First-principles data

AuZrTe2 in Amm2
functional: r²SCAN+rVV10
electrons per atom (filled shells, Au 5d): 9.5
band centre from the Fermi level (filled shells, Au 5d): -5.13 eV
electrons per atom (filled shells, Zr 4d): 3.0
band centre from the Fermi level (filled shells, Zr 4d): -3.09 eV
electrons per atom (filled shells, Te 5s): 1.8
band centre from the Fermi level (filled shells, Te 5s): -12.23 eV

LiWBr6 in C2/m
functional: r²SCAN+U+rVV10
electrons per atom (filled shells, W 5d): 4.3
electrons per atom (filled shells, Br 4p): 5.3
band centre from the valence band top (filled shells, Br 4p): -1.83 eV